[DFT-HSE06] (010)-oriented La6CO5 surface (#12), 10.9 Å thick (remark: doubtful: it includes the strain energy of another functional's geometry): surface energy γ = 1.04 J/m2
[MACE-MPA-0 (machine-learned potential)] (010)-oriented FeCo2B surface (#62), 6.5 Å thick: surface energy γ = 2.83 J/m2
[PET-MAD-S 1.6 (machine-learned potential)] (100)-oriented Zn4STe3 surface (#121), 11.8 Å thick: surface energy γ = 0.74 J/m2
[DFT-PBEsol] (110)-oriented MgSnBi2 surface (#122), 7.1 Å thick: surface energy γ = 0.38 J/m2
[BEEF-vdW] (001)-oriented Li3Ba2TaN4 surface (#15), 9.6 Å thick (remark: doubtful: it includes the strain energy of another functional's geometry): surface energy γ = 0.80 J/m2
[DFT-HSE06] (110)-oriented Ta3Mo2 surface (#139), 9.1 Å thick (remark: doubtful: it includes the strain energy of another functional's geometry): surface energy γ = 2.79 J/m2
[DFT-r2SCAN] MgCu2Se2 (R-3m), (11-20) surface, 11.7 Å film: surface energy γ = 0.50 J/m2
[PET-OMat-S (machine-learned potential)] (110)-oriented MoPAs surface (#12), 8.9 Å thick: surface energy γ = 1.21 J/m2